First-principles data

formula & system & functional & Cl-Hf bond distance [angstrom] & Cl–Pd(surf) bond length [angstrom] & height above the topmost non-hydrogen atom of the adsorbate-free surface [angstrom] \\
\hline
Pd(111) (clean surface) & Cl atom (bonded to Hf, and to Pd of the surface; one of 3 alike) of intact adsorbed HfCl4, 0.95 nm⁻² coverage & r²SCAN+rVV10 & 2.46 & 2.43 & 2.4 \\